With DD-PBE0 on HSE06 geometries, we obtain for a defect pair of a C interstitial and an O interstitial in 4H-SiC [P6$_3$mc] (4H polytype, charge +1, spin 1/2, about Cs symmetry, nucleus: C with 1 O at 1.46 Å, 1 C at 1.48 Å and 2 Si at 1.86 Å, 1.48 Å from the atom with the most spin) a ¹³C isotropic hyperfine parameter a$_{iso}$ of -19.0 MHz, a dipolar ¹³C hyperfine coupling constant T (A∥ = a$_{iso}$ + 2T) of 4.20 MHz and a Voronoi spin population of the atom of 0.039 electrons.